Computed values

Task: estimate the r2SCAN+rVV10 result for RbInBi in P4/nmm.
Answer: net spin moment 0.00 Bohr magnetons per atom

Task: estimate the r2SCANh result for MgZn15Si8O32 in C2.
Answer: net spin moment 0.00 Bohr magnetons per atom

Task: estimate the HSE06 result for LaMnSbO6 in P312.
Answer: net spin moment 0.00 Bohr magnetons per atom

Task: estimate the r2SCAN result for TlNi2S2 (thallium nickel sulfide) in I4/mmm (remark: the magnetic order is undecided).
Answer: net spin moment 0.00 Bohr magnetons per atom